{"compound": "Bi₂Ge₂O₇", "space_group": "#12", "method": "HSE06", "lattice constant a [Å]": 7.279, "lattice parameter b [Å]": 9.306, "lattice parameter c [Å]": 4.927, "density [g/cm³]": 6.827, "average nearest-neighbor distance ⟨dNN⟩ [Å]": 1.846, "lattice parameter β (conventional cell) [°]": 100.2}
{"compound": "La2Pt3AgGe4", "space_group": "C222", "system": "Sb substituting for Ge (site 3 of 3), 1 in 12", "method": "r2SCAN", "lattice constant a [Å]": 6.280, "lattice parameter b [Å]": 6.288, "lattice parameter c [Å]": 10.17, "average distance from the impurity site to the 5 nearest atoms [Å]": 2.748, "volume change per atom [%]": 1.455}
{"compound": "6H hexagonal perovskite Ba₃SrTa₂O₉", "system": "substitutional Se impurity at the O site (5-fold site), substituted fraction x = 1/18", "method": "HSE06", "lattice constant a [Å]": 6.221, "lattice parameter c [Å]": 15.26, "average distance from the impurity site to the 2 nearest atoms [Å]": 2.803, "volume change per atom [%]": 3.240}
{"compound": "Zr₂Ta₄C₅Si", "space_group": "#6", "method": "r2SCAN", "lattice constant a [Å]": 5.619, "lattice parameter b [Å]": 3.211, "lattice parameter c [Å]": 8.642}
{"compound": "La₂Ni₄AuSb₃", "space_group": "#115", "method": "r2SCAN", "lattice constant a [Å]": 4.448, "lattice parameter c [Å]": 9.985}
{"compound": "CoCuIn", "space_group": "Cmcm", "system": "Pt substituting for Co, 1 in 8", "method": "PBEsol", "lattice constant a [Å]": 4.045, "lattice parameter b [Å]": 8.459, "lattice parameter c [Å]": 5.059, "average distance from the impurity site to the 12 nearest atoms [Å]": 2.759, "volume change per atom [%]": 1.449}
{"compound": "RbPt₂S₃", "space_group": "#166", "method": "PBEsol", "lattice constant a [Å]": 7.088, "lattice parameter c [Å]": 19.86}
{"compound": "CdCN₂", "space_group": "#166", "system": "substitutional Ca impurity at the Cd site, substituted fraction x = 1/13", "method": "r2SCAN", "lattice constant a [Å]": 3.555, "lattice parameter c [Å]": 14.58, "average distance from the impurity site to the 6 nearest atoms [Å]": 2.432, "volume change per atom [%]": 0.651}
{"compound": "H₆Cu₃ZnO₆Cl₂", "space_group": "#164", "system": "substitutional Fe impurity at the Cu site, substituted fraction x = 1/6", "method": "r2SCAN", "lattice constant a [Å]": 6.307, "lattice parameter c [Å]": 5.729, "average distance from the impurity site to the 4 nearest atoms [Å]": 2.037, "volume change per atom [%]": 0.750}
{"compound": "In₂AlP₂As", "space_group": "#156", "system": "substitutional Cd impurity at the In site (site 1 of 4), substituted fraction x = 1/16", "method": "r2SCAN", "lattice constant a [Å]": 4.103, "lattice parameter c [Å]": 20.34, "average distance from the impurity site to the 4 nearest atoms [Å]": 2.573, "volume change per atom [%]": -0.188}
{"compound": "Ba4NiO6", "space_group": "R-3c", "method": "HSE06", "lattice constant a [Å]": 10.07, "lattice parameter c [Å]": 12.61}
{"compound": "CaPtAl₃", "space_group": "#42", "method": "r2SCAN", "lattice constant a [Å]": 5.976, "lattice parameter b [Å]": 5.982, "lattice parameter c [Å]": 10.98, "density [g/cm³]": 5.349, "average nearest-neighbor distance ⟨dNN⟩ [Å]": 2.621, "average distance between Ca and its 16 nearest neighbours [Å]": 3.349}